DFT results

At the HSE06+D3 level, an isolated sheet of trigonal bismuth selenobromide (BiSeBr) (space group P3m1) (1 layer) (remark: doubtful) shows an ionization potential of 6.7 eV.

According to HSE06, a neutral P vacancy (next to 2 Sc and 4 Y) in Y4ScP5 (space group I4/m) (30-atom cell) has a density of states within about 0.4 eV of the Fermi level of 0.170 states/eV per atom.

At the RPA@r2SCAN level, monoclinic Hf3TiN4Se2 (space group Cm) shows an energy of mixing from Ti2N2Se and Hf2N2Se in the P-3m1 structure of 15.48 meV/atom.

According to r2SCAN+SOC, a neutral S-on-Ti antisite in TiSnS2Se2 (space group Cm) (36-atom cell) (remark: doubtful: the average over energy may be far from the value at the Fermi level itself, and can even change the other way) has a density of states within about 0.4 eV of the Fermi level of 0.150 states/eV per atom.

According to r2SCAN, monoclinic FeCu4SeS3 (space group Cm) has a density of states within about 0.4 eV of the Fermi level of 0.355 states/eV per atom, a spin polarisation near the Fermi level of 59.71 %, a largest spin moment on one atom of 3.279 μB and an energy of mixing from FeCu4S4 and FeCu4Se4 in the I-42m structure of 1.425 meV/atom.

According to HSE06, orthorhombic TaNbWSi6 (tantalum niobium tungsten silicide) (space group Fmm2) has a theoretical band gap of 0.0 eV.

At the HSE06 level, the (100) surface of ScSeS (space group P-1) (3.7 Å film) shows a surface energy of 0.5 J/m².

At the PBEsol+D3(BJ) level, InBPSb (space group P3m1) shows a volume of 21 Å³ per atom.

At the PET-OMat-S (machine-learned potential) level, a neutral In antisite on the Pd site in cubic Er-Pd-In compound ErPd2In (space group Fm-3m) (32-atom cell, from the pure elements) shows a formation energy of 1.5 eV.

At the rev-vdW-DF2 level, a neutral Pb monovacancy (site 1 of 5) in monoclinic Pb5SnS5Te (space group Cm) (36-atom cell, from the pure elements) (remark: doubtful: it includes the strain energy of another functional's geometry) shows a formation energy of 2.4 eV.

According to r2SCAN+D3(BJ)-ATM, tetragonal Ca-Sc-Pd compound CaSc4Pd5 (space group P4/mmm) has a density of states within about 0.2 eV of the Fermi level of 0.533 states/eV per atom.

According to MACE-MPA-0 (machine-learned potential), monoclinic SrZn4O5 (strontium zinc oxide) (space group C2/m) has a formation energy of -1.7 eV per atom.

According to vdW-DF-C09, Ir on the Ta site (site 1 of 2) in monoclinic YLuTa2O8 (yttrium lutetium tantalum oxide) (space group C2) (1 in 4) has a net spin moment of the cell of 2 μB and a largest spin moment on one atom of 1.028 μB.

According to HSE06, Sn on the Ga site (site 3 of 4) in monoclinic CdGa5Al5O16 (cadmium gallium aluminum oxide) (space group Cm) (1 in 5) has a theoretical widest gap near the Fermi level of 3.208 eV and a theoretical gap between filled and empty levels of 0.000 eV.

According to r2SCAN, tetragonal Ba2SrCaTi4O12 (space group I4mm) has a volume of 12 Å³ per atom.

According to HSE06, Zn on the Mg site in rhombohedral Mg3Rh3Ge (magnesium rhodium germanide) (space group R-3m) (1 in 12) has a density of states within about 0.4 eV of the Fermi level of 0.147 states/eV per atom.